Computed values

| Compound | Symmetry | Functional | Remark | ΔE (vs. Pca21 phase) [meV atom⁻¹] |
|---|---|---|---|---|
| rutile hafnium(IV) oxide | - | SevenNet-l3i5 (machine-learned potential) | - | -5.66 |
| hexagonal zirconium(IV) selenide | P6₃/mmc, #194 | SCAN | doubtful: it includes the strain energy of another functional's geometry | 33.22 |